HSE06 gives a Mo atom occupying a Zr lattice site in monoclinic ZrO<sub>2</sub> (charge 0, spin 1, about C1 symmetry, nucleus: Zr with 7 O at 2.06 to 2.26 Å, 3.45 Å from the atom with the most spin) (remark: hardly checked against measurements for such a metal; the isotropic part is numerically unsure by about 3 MHz; the isotropic part lacks core polarization) a principal ⁹¹Zr hyperfine value (smallest in size) of -3.89 MHz, a principal ⁹¹Zr hyperfine value (middle in size) of -4.34 MHz and a principal ⁹¹Zr hyperfine value (largest in size) of -5.28 MHz.